Computed values

ωB97M(2)//PBE0-D3(BJ) predicts that the gas-phase reaction [ZrMe4]2 → 2 ZrMe4 (remark: not checked against measurements) has a dissociation enthalpy at 298 K of 54.9 kJ/mol.